Simulation summary

We ran r2SCAN+rVV10 with HSE06 band edges on Fm-3m SrS(100) on P-62m SrAs(10-10) and found that its valence band offset Ev(film) − Ev(substrate) is -1.85 eV and its conduction band offset Ec(film) − Ec(substrate) is 0.998 eV.
When R-3m BaTiF6(11-20) on P63mc BeO(11-20) is calculated with r2SCAN+rVV10 with HSE06 band edges, the valence band offset Ev(film) − Ev(substrate) is -2.90 eV and the conduction band offset Ec(film) − Ec(substrate) is -5.85 eV.
We ran r2SCAN+rVV10 with HSE06 band edges on a Pnma YScO3(001)/R-3m Ba2NF(10-14) stack and found that its valence band offset Ev(film) − Ev(substrate) is -1.89 eV and its conduction band offset Ec(film) − Ec(substrate) is 2.58 eV.
When a C2/c SnNb2O6(100)/P3221 SiO2(10-10) stack is calculated with r2SCAN+rVV10 with HSE06 band edges, the valence band offset Ev(film) − Ev(substrate) is 2.99 eV and the conduction band offset Ec(film) − Ec(substrate) is -2.40 eV.